At the PBEsol level, Ba substituting for La in SrLaAuIn in F-43m (1 in 8) shows a substitution energy of 0.2 eV.

According to r2SCAN, Hg<sub>4</sub>BeS<sub>5</sub> in I-4, no. 82 has a mean atomic volume of 23 Å3/atom.

According to HSE06, N substituting for C (site 2 of 8) in WSi7C8 in Pm (1 in 16) has a density of states N(E) averaged over approximately E<sub>F</sub> ± 0.4 eV of 0.100 states/eV per atom.

At the r2SCAN level, La<sub>2</sub>AsSe in I4<sub>1</sub>/amd, no. 141 shows a lattice parameter a of 6.147 Å, a c of 12.32 Å, a density of 6.158 g cm⁻³, an avg. NN distance r<sub>NN</sub> of 3.040 Å and a minimum atomic pair distance r<sub>min</sub> of 3.028 Å.